S⁺ + OH⁻ ion-pair channel in electron collisions with gas-phase S(OH) by ωB97M-V//ωB97X-D3(BJ) (remark: not checked against measurements; unsure, as CCSD(T) disagrees) => 0 K thermochemical threshold energy 12.05 eV